NaGe [P21/c]
functional: r2SCAN
average net Bader charge per Na atom: 0.81 e
average net Bader charge per Ge atom: -0.81 e

monoclinic Pd2ZnAl6 [C2/m]
functional: r2SCAN
average net Bader charge per Pd atom: -1.93 e
average net Bader charge per Zn atom: -0.43 e
average net Bader charge per Al atom: 0.71 e

C3H6F3O3SSe2 [P-1]
functional: r2SCAN+rVV10
average net Bader charge per C atom: 0.42 e
average net Bader charge per H atom: 0.12 e
average net Bader charge per O atom: -1.40 e
average net Bader charge per Se atom: 0.38 e
average net Bader charge per S atom: 3.51 e
average net Bader charge per F atom: -0.67 e

tetragonal V3Mn2Al [P4mm]
functional: r2SCAN
average net Bader charge per V atom: 0.39 e
average net Bader charge per Mn atom: -0.67 e
average net Bader charge per Al atom: 0.17 e

trigonal Mn2Ni3Al [P-3m1]
functional: r2SCAN
average net Bader charge per Mn atom: 0.58 e
average net Bader charge per Ni atom: -0.97 e
average net Bader charge per Al atom: 1.73 e

tetragonal NaNdO2 [I41/amd]
functional: r2SCAN
average net Bader charge per Na atom: 0.86 e
average net Bader charge per Nd atom: 2.12 e
average net Bader charge per O atom: -1.49 e

triclinic Ga4Al2Sn [P-1]
functional: r2SCAN
average net Bader charge per Ga atom: -0.34 e
average net Bader charge per Al atom: 0.61 e
average net Bader charge per Sn atom: 0.12 e

PrCuSe2 [P21/c]
functional: r2SCAN
average net Bader charge per Pr atom: 1.87 e
average net Bader charge per Cu atom: 0.34 e
average net Bader charge per Se atom: -1.10 e

Ca2Ni4GaP3 [P-4m2]
functional: r2SCAN
average net Bader charge per Ca atom: 1.38 e
average net Bader charge per Ni atom: -0.15 e
average net Bader charge per Ga atom: 0.26 e
average net Bader charge per P atom: -0.81 e

monoclinic Mg5Au2Ga5 [C2/m]
functional: r2SCAN
average net Bader charge per Mg atom: 1.56 e
average net Bader charge per Au atom: -1.82 e
average net Bader charge per Ga atom: -0.83 e

tetragonal Ca3Ag2In [P4/mmm]
functional: r2SCAN
average net Bader charge per Ca atom: 1.33 e
average net Bader charge per Ag atom: -1.32 e
average net Bader charge per In atom: -1.34 e

TlBiMg2O6 [R3]
functional: r2SCAN
average net Bader charge per Tl atom: 1.62 e
average net Bader charge per Bi atom: 2.54 e
average net Bader charge per Mg atom: 1.76 e
average net Bader charge per O atom: -1.28 e

tetragonal Mn2CoIr9 [P4/mmm]
functional: r2SCAN
average net Bader charge per Mn atom: 1.03 e
average net Bader charge per Co atom: 0.61 e
average net Bader charge per Ir atom: -0.30 e

HfNi2Pt [P4/mmm]
functional: r2SCAN
average net Bader charge per Hf atom: 1.77 e
average net Bader charge per Ni atom: -0.28 e
average net Bader charge per Pt atom: -1.21 e

CsRb2Ge2I7 [C2/m]
functional: r2SCAN+rVV10
average net Bader charge per Cs atom: 0.85 e
average net Bader charge per Rb atom: 0.85 e
average net Bader charge per Ge atom: 0.73 e
average net Bader charge per I atom: -0.57 e

monoclinic Cu6ZnAl2 [C2/c]
functional: r2SCAN
average net Bader charge per Cu atom: -0.57 e
average net Bader charge per Zn atom: 0.20 e
average net Bader charge per Al atom: 1.60 e

tetragonal K4AgBr6 [P4/mnc]
functional: r2SCAN+rVV10
average net Bader charge per K atom: 0.84 e
average net Bader charge per Ag atom: 0.61 e
average net Bader charge per Br atom: -0.66 e

orthorhombic SrCa3Se4 [Cmmm]
functional: r2SCAN+rVV10
average net Bader charge per Sr atom: 1.48 e
average net Bader charge per Ca atom: 1.51 e
average net Bader charge per Se atom: -1.50 e

hexagonal Ti4SbAsN2 [P-6m2]
functional: r2SCAN
average net Bader charge per Ti atom: 1.51 e
average net Bader charge per Sb atom: -0.97 e
average net Bader charge per As atom: -1.22 e
average net Bader charge per N atom: -1.92 e

monoclinic Pd6PtIn [C2/m]
functional: r2SCAN
average net Bader charge per Pd atom: -0.11 e
average net Bader charge per Pt atom: -0.24 e
average net Bader charge per In atom: 0.87 e

cubic La3Co4Sn13 [Pm-3n]
functional: r2SCAN
average net Bader charge per La atom: 1.41 e
average net Bader charge per Co atom: -0.53 e
average net Bader charge per Sn atom: -0.16 e

GdNiBC [P4/nmm]
functional: r2SCAN
average net Bader charge per Gd atom: 1.76 e
average net Bader charge per Ni atom: -0.12 e
average net Bader charge per B atom: 0.51 e
average net Bader charge per C atom: -2.14 e

tetragonal V2Ir2Pd [P4/mbm]
functional: r2SCAN
average net Bader charge per V atom: 1.29 e
average net Bader charge per Ir atom: -1.16 e
average net Bader charge per Pd atom: -0.27 e

orthorhombic ZrAuZnGa [Pmmm]
functional: r2SCAN
average net Bader charge per Zr atom: 1.51 e
average net Bader charge per Au atom: -1.19 e
average net Bader charge per Zn atom: -0.01 e
average net Bader charge per Ga atom: -0.31 e

monoclinic CsRbGeSe3 [C2/m]
functional: r2SCAN+rVV10
average net Bader charge per Cs atom: 0.80 e
average net Bader charge per Rb atom: 0.82 e
average net Bader charge per Ge atom: 1.04 e
average net Bader charge per Se atom: -0.89 e

rhombohedral CrRh2Pd [R-3m]
functional: r2SCAN
average net Bader charge per Cr atom: 0.80 e
average net Bader charge per Rh atom: -0.35 e
average net Bader charge per Pd atom: -0.09 e

monoclinic La3Ir2Ga4 [C2/m]
functional: r2SCAN
average net Bader charge per La atom: 1.50 e
average net Bader charge per Ir atom: -1.56 e
average net Bader charge per Ga atom: -0.34 e

tetragonal ScRhSn4 [I4/mcm]
functional: r2SCAN
average net Bader charge per Sc atom: 1.45 e
average net Bader charge per Rh atom: -0.88 e
average net Bader charge per Sn atom: -0.14 e

Ca3Pd6Ga2 [Im-3m]
functional: r2SCAN
average net Bader charge per Ca atom: 1.36 e
average net Bader charge per Pd atom: -0.72 e
average net Bader charge per Ga atom: 0.19 e

rhombohedral Rb3Tl3PuBr8 [R-3m]
functional: r2SCAN+U
average net Bader charge per Rb atom: 0.85 e
average net Bader charge per Tl atom: 0.69 e
average net Bader charge per Pu atom: 1.51 e
average net Bader charge per Br atom: -0.77 e

tetragonal La3Ta2N6 [I4/mmm]
functional: r2SCAN
average net Bader charge per La atom: 1.88 e
average net Bader charge per Ta atom: 2.32 e
average net Bader charge per N atom: -1.72 e

NaGaSiSe4 [Cmcm]
functional: r2SCAN+rVV10
average net Bader charge per Na atom: 0.86 e
average net Bader charge per Ga atom: 1.12 e
average net Bader charge per Si atom: 2.27 e
average net Bader charge per Se atom: -1.06 e